{"formula": "In3PSb2", "sg": "I-4m2", "xc": "PET-MAD-S 1.6 (machine-learned potential)", "bulk modulus B0 [GPa]": 49}